Simulation summary

Formula	Space group	Theory	Remark	Result
Ba(AsF6)2 (barium hexafluoroarsenate)	P-1	r2SCAN+rVV10	-	second-order elastic constant C24 -0.1 GPa; second-order elastic constant C25 -3.3 GPa; second-order elastic constant C26 -5.2 GPa; second-order elastic constant C34 1.5 GPa; second-order elastic constant C35 -5.8 GPa; second-order elastic constant C36 4.4 GPa
rock-salt ScBi	Fm-3m	r2SCAN+rVV10	-	second-order elastic constant C11 151 GPa; second-order elastic constant C12 23.5 GPa; second-order elastic constant C44 26.0 GPa
CdMg2O3	P-3m1	DFT (r2SCAN)	-	second-order elastic constant C11 281 GPa; second-order elastic constant C12 92.6 GPa; second-order elastic constant C13 88.4 GPa; second-order elastic constant C33 320 GPa; second-order elastic constant C44 79.0 GPa; second-order elastic constant C14 -9.1 GPa
Au2InNiO6	C2/c	r2SCAN+U	-	second-order elastic constant C46 22.2 GPa
ScMnRu2C	P4/mmm	DFT (r2SCAN)	-	second-order elastic constant C11 394 GPa; second-order elastic constant C12 145 GPa; second-order elastic constant C13 96.6 GPa; second-order elastic constant C33 390 GPa; second-order elastic constant C44 68.4 GPa; second-order elastic constant C66 143 GPa
La2Fe5Si4	Fmmm	DFT (r2SCAN)	-	second-order elastic constant C44 86.2 GPa; second-order elastic constant C55 73.6 GPa; second-order elastic constant C66 57.9 GPa
SrRuAl11	C2/m	DFT (r2SCAN)	-	second-order elastic constant C46 -5.3 GPa
AuGe2S2	C2/m	r2SCAN+rVV10	elastically unstable	second-order elastic constant C44 -13.9 GPa; second-order elastic constant C55 15.9 GPa; second-order elastic constant C66 2.3 GPa; second-order elastic constant C15 -3.5 GPa; second-order elastic constant C25 10.0 GPa; second-order elastic constant C35 1.5 GPa
La2WO6	Pmn21	DFT (r2SCAN)	-	second-order elastic constant C44 43.7 GPa; second-order elastic constant C55 59.8 GPa; second-order elastic constant C66 40.9 GPa
Ag4Au2Ba3	C2/m	DFT (r2SCAN)	-	second-order elastic constant C11 62.5 GPa; second-order elastic constant C12 37.2 GPa; second-order elastic constant C13 24.4 GPa; second-order elastic constant C22 78.3 GPa; second-order elastic constant C23 37.1 GPa; second-order elastic constant C33 64.5 GPa
Ge4Ti6Y	R-3m	DFT (r2SCAN)	-	second-order elastic constant C11 204 GPa; second-order elastic constant C12 56.7 GPa; second-order elastic constant C13 63.7 GPa; second-order elastic constant C33 269 GPa; second-order elastic constant C44 54.6 GPa; second-order elastic constant C14 -17.2 GPa
BaGa3Ru2	Cmcm	DFT (r2SCAN)	-	second-order elastic constant C11 122 GPa; second-order elastic constant C12 60.0 GPa; second-order elastic constant C13 70.1 GPa; second-order elastic constant C22 132 GPa; second-order elastic constant C23 120 GPa; second-order elastic constant C33 158 GPa
AuBaGaIn2	Imm2	DFT (r2SCAN)	-	second-order elastic constant C44 24.5 GPa; second-order elastic constant C55 30.3 GPa; second-order elastic constant C66 22.4 GPa
Mn3TeS8	R-3m	r2SCAN+rVV10	-	second-order elastic constant C11 133 GPa; second-order elastic constant C12 32.1 GPa; second-order elastic constant C13 13.3 GPa; second-order elastic constant C33 36.3 GPa; second-order elastic constant C44 7.7 GPa; second-order elastic constant C14 1.9 GPa
C6H14N4S2	P-1	r2SCAN+rVV10	-	second-order elastic constant C11 18.6 GPa; second-order elastic constant C12 9.4 GPa; second-order elastic constant C13 9.3 GPa; second-order elastic constant C22 20.0 GPa; second-order elastic constant C23 9.9 GPa; second-order elastic constant C33 24.8 GPa
MgTi8O16	P1	r2SCAN+U	-	second-order elastic constant C44 64.9 GPa; second-order elastic constant C55 65.1 GPa; second-order elastic constant C66 64.3 GPa; second-order elastic constant C14 -9.8 GPa; second-order elastic constant C15 10.0 GPa; second-order elastic constant C16 -1.8 GPa
Be3Cd4O12SSi3	P-43n	DFT (r2SCAN)	-	second-order elastic constant C11 173 GPa; second-order elastic constant C12 98.3 GPa; second-order elastic constant C44 49.8 GPa
Rh2Ti2Zn3	C2/m	DFT (r2SCAN)	-	second-order elastic constant C44 40.7 GPa; second-order elastic constant C55 41.5 GPa; second-order elastic constant C66 53.2 GPa; second-order elastic constant C15 18.3 GPa; second-order elastic constant C25 25.8 GPa; second-order elastic constant C35 23.2 GPa
CoRhV6	Pm-3	DFT (r2SCAN)	-	second-order elastic constant C11 428 GPa; second-order elastic constant C12 119 GPa; second-order elastic constant C44 94.0 GPa
Ca5LaTe6	C2/m	r2SCAN+rVV10	-	second-order elastic constant C11 79.0 GPa; second-order elastic constant C12 22.6 GPa; second-order elastic constant C13 31.6 GPa; second-order elastic constant C22 79.2 GPa; second-order elastic constant C23 31.7 GPa; second-order elastic constant C33 69.7 GPa
BaO18V13	P1	r2SCAN+U	-	second-order elastic constant C11 239 GPa; second-order elastic constant C12 97.1 GPa; second-order elastic constant C13 116 GPa; second-order elastic constant C22 280 GPa; second-order elastic constant C23 98.9 GPa; second-order elastic constant C33 261 GPa
BaCr9Ga3O19	P63mc	r2SCAN+U	-	second-order elastic constant C11 357 GPa; second-order elastic constant C12 146 GPa; second-order elastic constant C13 123 GPa; second-order elastic constant C33 229 GPa; second-order elastic constant C44 97.3 GPa
Cs2Rb2IrO4	C2/m	DFT (r2SCAN)	-	second-order elastic constant C44 12.6 GPa; second-order elastic constant C55 12.9 GPa; second-order elastic constant C66 13.0 GPa; second-order elastic constant C15 4.5 GPa; second-order elastic constant C25 2.6 GPa; second-order elastic constant C35 13.5 GPa
CaCoF5	C2/m	r2SCAN+U	-	second-order elastic constant C11 46.5 GPa; second-order elastic constant C12 13.2 GPa; second-order elastic constant C13 41.8 GPa; second-order elastic constant C22 198 GPa; second-order elastic constant C23 32.2 GPa; second-order elastic constant C33 76.0 GPa
LaSi2Sr	Cmcm	DFT (r2SCAN)	-	second-order elastic constant C11 105 GPa; second-order elastic constant C12 27.2 GPa; second-order elastic constant C13 43.7 GPa; second-order elastic constant C22 67.9 GPa; second-order elastic constant C23 9.5 GPa; second-order elastic constant C33 128 GPa
AgRh2Zn3	Cmmm	DFT (r2SCAN)	-	second-order elastic constant C11 273 GPa; second-order elastic constant C12 91.2 GPa; second-order elastic constant C13 134 GPa; second-order elastic constant C22 258 GPa; second-order elastic constant C23 134 GPa; second-order elastic constant C33 221 GPa
Ag2Cl13	P-1	r2SCAN+rVV10	-	second-order elastic constant C24 -1.0 GPa; second-order elastic constant C25 -0.2 GPa; second-order elastic constant C26 2.7 GPa; second-order elastic constant C34 -5.7 GPa; second-order elastic constant C35 -0.9 GPa; second-order elastic constant C36 0.7 GPa
FMoO4Sm	P21/c	DFT (r2SCAN)	-	second-order elastic constant C44 29.8 GPa; second-order elastic constant C55 40.1 GPa; second-order elastic constant C66 34.6 GPa; second-order elastic constant C15 -3.9 GPa; second-order elastic constant C25 4.0 GPa; second-order elastic constant C35 -13.4 GPa
C14H12CoF2O6	P21/c	r2SCAN+rVV10	-	second-order elastic constant C11 35.4 GPa; second-order elastic constant C12 10.0 GPa; second-order elastic constant C13 20.1 GPa; second-order elastic constant C22 28.0 GPa; second-order elastic constant C23 17.0 GPa; second-order elastic constant C33 27.4 GPa
Ag2InMg4Pd	R-3m	DFT (r2SCAN)	-	second-order elastic constant C11 126 GPa; second-order elastic constant C12 52.4 GPa; second-order elastic constant C13 33.2 GPa; second-order elastic constant C33 132 GPa; second-order elastic constant C44 26.2 GPa; second-order elastic constant C14 -20.9 GPa
AuF6Ti	C2/m	r2SCAN+U+rVV10	elastically unstable	second-order elastic constant C46 -27.6 GPa
CoFe2Pt5	Pbam	DFT (r2SCAN)	-	second-order elastic constant C44 126 GPa; second-order elastic constant C55 133 GPa; second-order elastic constant C66 69.2 GPa